Simulation summary

WNbS4 in No. 8; LDA (VWN); electronic density of states near the Fermi level (within about 0.2 eV) 0.459 states/eV per atom
TaMoTe4 in No. 187; LDA (VWN); electronic density of states near the Fermi level (within about 0.2 eV) 0.550 states/eV per atom
Ga2NTe in No. 166; GGA-PBE; electronic density of states near the Fermi level (within about 0.2 eV) 0.395 states/eV per atom; mean Fermi speed 7.499 10⁵ m/s
copper indium diselenide (CuInSe2) in No. 160, uniaxial strain ε = +1% along [11-20]; GGA-PBEsol; electronic density of states near the Fermi level (within about 0.2 eV) 0.128 states/eV per atom; strain-induced change in total energy 0.412 meV/atom; uniaxial stress σ (positive in tension) 0.565 GPa